Calculated properties

PET-MAD-S 1.6+D3(BJ) (machine-learned potential) predicts that monoclinic ordered Sb2Se0.5Te2.5 (Cm) has a cell volume per atom of 32.9 Å³ per atom.
WC predicts that orthorhombic HFeS2 (Cmcm) (remark: doubtful: it includes the strain energy of another functional's geometry) has a ΔEf of -0.32 eV per atom.